DFT results

LiCaCd₂ (space group Fm-3m) was studied in r2SCAN, where its volume equals 23.9 Å³/atom.

Rh2InAl (space group Fm-3m) was studied in r2SCAN, where its volume equals 14.9 Å³/atom.

LiPt2Zn (space group P-6m2) was studied in r2SCAN, where its volume equals 14.2 Å³/atom.

ThRh3C (space group Pm-3m) was studied in r2SCAN, where its volume equals 15.3 Å³/atom.